First-principles data

formula  case  method  remark  result
Mo(110) bonded to fluorite-structured CdF2(111)  -  r2SCAN+rVV10 with HSE06 band edges  -  n-type SBH 0.17 eV
Eu/ZnTe(110) interface  -  r2SCAN with HSE06 band edges  this method failed a lab check: a barrier's change between two contacts on one III–V crystal; this method failed a lab check: a barrier's change between two nitrides or other such compounds on Si or Ge  n-type SBH 0.78 eV; p-type SBH 1.18 eV
Os/BeTe(001) interface  -  r2SCAN with HSE06 band edges  this method failed a lab check: a barrier's change between two contacts on one III–V crystal; this method failed a lab check: a barrier's change between two nitrides or other such compounds on Si or Ge  n-type SBH 2.20 eV; p-type SBH 0.20 eV
hexagonal Zr5Ge3(10-10)/chalcopyrite MgGeP2(001) interface  -  r2SCAN+rVV10 with HSE06 band edges  this method failed a lab check: a barrier's change between two metals on one substrate  n-type SBH 0.80 eV; p-type SBH 1.29 eV
Pt2Si/Si(100) interface, with Mg segregated at the interface  -  r2SCAN with HSE06 band edges  this method failed its lab check  n-type SBH 0.50 eV; p-type SBH 0.62 eV
As-terminated ErAs(001)/GaAs(001) heterointerface with Mg substituted for Ga  1.56×10¹⁴ cm⁻²  HSE06 hybrid DFT  the Fermi level reaches a band edge; an idealized interface; the same calculation in r2SCAN failed its lab check on Si and Ge  Schottky barrier height for electrons, φ_Bn 1.35 eV; φ_B,p 0.00 eV
Ta2Se/1L ZrSe3 junction  -  r2SCAN+rVV10 with HSE06 band edges  this method failed a lab check: a barrier's change between two contacts, against spectra  n-type SBH 0.602 eV; p-type SBH 0.621 eV
Li(110) bonded to Sr-terminated orthorhombic perovskite-structured SrHfO3(010)  -  r2SCAN+rVV10 with HSE06 band edges  -  n-type SBH 1.67 eV